{"compound": "a-HfO2 with a surface OH coverage of 6.7 per nm²", "system": "reaction C4H11O3Si* + H2O → Si(nBu)(OH)3 + OH* at a full inhibitor layer of butyltrihydroxysilane (bound by Si(nBu)(OH)3 + OH* → SiC4H11O3* + H2O; 4.2 per nm²), surface cell area 1.19 nm²", "method": "r2SCAN+rVV10", "remark": "one patch of a glass that a learned potential made; the reference surface relaxed to a lower form", "Bader charge of the reacting Hf atom at the transition state [e]": 2.76, "Bader charge of the reacting H atom at the transition state [e]": 0.65}